When Cd2Zn5S4Se3 (R3m) is calculated with Stillinger-Weber (force field), the softest optical mode frequency at q = 0 (negative if unstable) is 34.05 cm-1. We ran DFT (PBEsol) on K3In2I5 (potassium indium iodide) (C2/m) (lattice fixed to that of Tl3In2I5) and found that its softest optical mode frequency at q = 0 (negative if unstable) is 32.27 cm-1. We ran r2SCAN meta-GGA on spinel CdIn2O4 (Fd-3m) (+1% uniaxial strain along [001], other dimensions held) and found that its softest optical mode frequency at q = 0 (negative if unstable) is 86.86 cm-1. When Ga2PBi (I-42d) is calculated with DFT (PBEsol), the softest optical mode frequency at q = 0 (negative if unstable) is 47.03 cm-1. We ran r2SCAN meta-GGA on MgNi2Al (P4/mmm) (+0.75% uniaxial strain along [110]) and found that its softest optical mode frequency at q = 0 (negative if unstable) is 173.2 cm-1. When Ga3Al2NSb4 (R3m) is calculated with DFT (PBEsol), the softest optical mode frequency at q = 0 (negative if unstable) is -76.57 cm-1. We ran PET-OMat-S (machine-learned potential) on TiCo5 (Cmmm) (on the lattice of TiIr5) and found that its softest optical mode frequency at q = 0 (negative if unstable) is 58.23 cm-1. We ran r2SCAN meta-GGA on intermetallic OsPd5 (Cmmm) and found that its softest optical mode frequency at q = 0 (negative if unstable) is 120.7 cm-1. When In2Al2P3Sb (Cm) is calculated with DFT (PBEsol), the softest optical mode frequency at q = 0 (negative if unstable) is 50.82 cm-1. We ran r2SCAN meta-GGA on SrCaMgPAs (Cmc21) (at 0.5 GPa) and found that its softest optical mode frequency at q = 0 (negative if unstable) is 83.23 cm-1. When Al4P3As (P3m1) is calculated with GFN1-xTB (tight binding), the softest optical mode frequency at q = 0 (negative if unstable) is 56.35 cm-1. We ran HSE06 hybrid DFT on YScCSe (P63mc) and found that its softest optical mode frequency at q = 0 (negative if unstable) is 82.11 cm-1. When WSSe (R3m) is calculated with BEEF-vdW, the softest optical mode frequency at q = 0 (negative if unstable) is 194.8 cm-1. We ran PET-OMat-S (machine-learned potential) on Hg2SeTe (I-42d) (lattice fixed to that of Cd2SeTe) and found that its softest optical mode frequency at q = 0 (negative if unstable) is 17.79 cm-1. We ran DFT-LDA on NbS2 (R-3m) (at 1.5 GPa) and found that its softest optical mode frequency at q = 0 (negative if unstable) is 234.7 cm-1. When WC-type ZrS (P-6m2) is calculated with r2SCAN meta-GGA, the softest optical mode frequency at q = 0 (negative if unstable) is 304.3 cm-1. When intermetallic Ta2Pb (I4/mmm) (biaxially strained by -3.6% in the (110) plane) is calculated with MACE-MPA-0 (machine-learned potential), the softest optical mode frequency at q = 0 (negative if unstable) is 109.3 cm-1. We ran DFT (PBEsol) on Ni3C (R-3c) (+2% uniaxial strain along [11-20], other dimensions held) and found that its softest optical mode frequency at q = 0 (negative if unstable) is 132.0 cm-1. When intermetallic Nb5Cu (Cmmm) (lattice fixed to that of V5Cu) is calculated with DFT (PBEsol), the softest optical mode frequency at q = 0 (negative if unstable) is 138.1 cm-1. We ran DFT (PBEsol) on SrMg2N2 (strontium magnesium nitride) (P-3m1) and found that its softest optical mode frequency at q = 0 (negative if unstable) is 136.7 cm-1, its orientation-averaged phonon thermal conductivity at 300 K is 10.07 W m-1 K-1, its phonon thermal conductivity perpendicular to the c-axis at 300 K is 11.37 W m-1 K-1, its lattice thermal conductivity parallel to c (300 K) is 7.493 W m-1 K-1 and its mean κ_lat of the monoisotopic crystal at T = 300 K is 10.23 W m-1 K-1. We ran DFT (PBEsol) on intermetallic WMoSn (I4/mmm) (+1% biaxial strain parallel to (001), zero out-of-plane strain) and found that its softest optical mode frequency at q = 0 (negative if unstable) is 61.57 cm-1. When MgVI4 (magnesium vanadium iodide) (R-3m) (+3.6% uniaxial strain parallel to [11-20]) is calculated with HSE06+D3(BJ), the softest optical mode frequency at q = 0 (negative if unstable) is 20.45 cm-1. We ran DFT (PBEsol) on BaRu2O6 (barium ruthenium oxide) (P-31m) and found that its softest optical mode frequency at q = 0 (negative if unstable) is 60.62 cm-1. We ran vdW-DF2 on NaLi2SeCl (I4mm) and found that its softest optical mode frequency at q = 0 (negative if unstable) is 83.61 cm-1.